compound & case & method & remark & result \\
\hline
InGaZnO4 in the amorphous phase & In atom (bonded to 6 O; 3.10 Å from the defect) at interstitial H (charge +1; as a hydroxyl; nearest metals Zn at 2.5 Å, Zn at 2.5 Å, In at 2.6 Å, In at 2.8 Å and In at 3.1 Å) & r2SCAN & such values missed their lab check, which had only other elements; a learned potential made the glass; includes a lasting rearrangement of the glass & C_Q (e²qQ/h) of ¹¹⁵In -91 MHz; EFG asymmetry parameter η 0.46 \\
In-Ga-O in the amorphous phase (In:Ga at. ratio 1:1) & In atom (bonded to 6 O at 2.11 to 2.39 Å), defect-free, melt-quenched sample 4 & r2SCAN with semicore states & such values missed their lab check, which had only other elements; a learned potential made the glass & C_Q (e²qQ/h) of ¹¹⁵In -69 MHz \\
amorphous In-Ga-Zn oxide (In:Ga:Zn = 2:1:1) & In atom (bonded to 6 O; 3.84 Å from the defect) at an O vacancy (charge 0; the missing O was bonded to 2 In and 2 Zn; nearest metals Zn at 1.6 Å, In at 1.9 Å, In at 2.2 Å, Zn at 2.4 Å and In at 3.5 Å) & HSE06 on r2SCAN geometries & such values missed their lab check, which had only other elements; a learned potential made the glass & C_Q (e²qQ/h) of ¹¹⁵In -109 MHz \\
In-Ga-O in the amorphous phase (In:Ga at. ratio 1:2) & In atom (with a share of the trapped electrons; neighbours O at 2.07, 2.08, 2.11 and 2.19 Å; nearest metal In at 3.15 Å; 3.18 Å from the defect) at interstitial H (charge -1; as a hydroxyl; nearest metals In at 2.4 Å, In at 2.7 Å, In at 2.7 Å, In at 2.8 Å and In at 3.0 Å) & r2SCAN & such values missed their lab check, which had only other elements; a learned potential made the glass; it may ionize in a larger cell; metals trap two of the electrons, and in HSE06 such forms are almost never as stable as charge +1; includes a lasting rearrangement of the glass & C_Q (e²qQ/h) of ¹¹⁵In -225 MHz; EFG asymmetry parameter η 0.46 \\
In-Zn-O in the amorphous phase (In:Zn at. ratio 5:1) & In atom (bonded to 5 O; 2.84 Å from the defect) at interstitial H (charge -1; as a hydroxyl; nearest metals In at 2.4 Å, In at 2.7 Å, In at 2.7 Å, In at 2.7 Å and In at 2.8 Å) & LAK on r2SCAN geometries & such values missed their lab check, which had only other elements; a learned potential made the glass; it may ionize in a larger cell; metals trap two of the electrons, and in HSE06 such forms are almost never as stable as charge +1 & C_Q (e²qQ/h) of ¹¹⁵In 199 MHz \\
a-InGaZnO (In:Ga:Zn = 5:1:6) & In atom (bonded to 6 O; 3.94 Å from the defect) at an O vacancy (charge 0; the missing O was bonded to 3 In and 1 Zn; nearest metals In at 1.5 Å, Zn at 1.8 Å, In at 2.3 Å, In at 2.9 Å and Zn at 3.3 Å) & r2SCAN & such values missed their lab check, which had only other elements; a learned potential made the glass & C_Q (e²qQ/h) of ¹¹⁵In -90 MHz; EFG asymmetry parameter η 0.20 \\